DFT results

At the DFT (PBEsol) level, ZrBi2CaO6 (R3, No. 146) (P = 6 GPa) shows a volume of 13.9 Å³ per atom. At the DFT-LDA level, PbSn2Si5 (P-42m, No. 111) shows a formation energy of 0.24 eV per atom. According to DFT (PBEsol), In2Si (C2/m, No. 12) (remark: without LO-TO splitting) has a highest zone-center phonon frequency of 332 cm⁻¹. At the DFT (PBEsol) level, MgCa2PAs (Cmc2_1, No. 36) shows a hole mass (harmonic mean over directions) of 1.674 m_e, a shear modulus (Hill average) of 31.92 GPa, a Young's modulus (Hill average) of 78.91 GPa, a Poisson's ratio (Hill average) of 0.236 and a longitudinal speed of sound in a polycrystal of 5.619 km/s. According to DFT (PBEsol), MgCaGe (F-43m, No. 216) (remark: doubtful) has a mean electronic relative permittivity of 13.41, a mean lattice thermal conductivity at 300 K of 5.105 W/(m K), a mean lattice thermal conductivity at 300 K with a single isotope of each element of 5.252 W/(m K) and a long-wavelength refractive index (mean over directions) of 3.663. At the HISS level, Al3InAs4 (Pmm2, No. 25) shows a calculated band gap of 2.24 eV. According to r2SCAN meta-GGA, HgGa4Sb4Te (R3m) (+1% uniaxial strain along [11-20]) has a lattice constant a of 4.380 Å, a lattice constant c of 54.14 Å, a density of 6.021 g/cm³, a mean distance to the nearest neighbour of 2.664 Å, a shortest distance from Ga to its first shell of neighbours of 2.634 Å and a longest distance from Ga to its first shell of neighbours of 2.682 Å. At the r2SCAN meta-GGA level, AlCu2V (Fm-3m, No. 225) shows a volume of 12.9 Å³ per atom.